Calculated properties

We ran EAM (force field) on orthorhombic Al₄Pt₉Cu₃ (space group Amm2, no. 38) (remark: doubtful: it relaxed to a cell whose proportions differ from the given one's by over 8%) and found that its volume per atom is 14.2 Å3/atom.
In experiments on Ga2Se3 (α, sphalerite, F-43m), the smallest direct gap is 2.1 eV. We ran B1WC on Ga2Se3 (space group P61) and found that its calculated smallest valence-to-conduction band gap at the same k-point is 1.896 eV.